We ran r²SCAN with HSE06 band edges + a hydrogenic model with r²SCAN's band mass on the point defect Ga(Ge) in tetragonal GeSi3 (P-4m2, no. 115) (an ordered alloy) (remark: this method missed its lab check) and found that its (0/-) acceptor level above the valence band is 0.03 eV and its (0/-) acceptor level below the conduction band is 0.90 eV.
We ran vdW-DF2 on O adatom on clean Ti(0001) (coverage 0.84 per nm²) and found that its shortest O-Ti bond length between adsorbate and surface is 1.96 Å.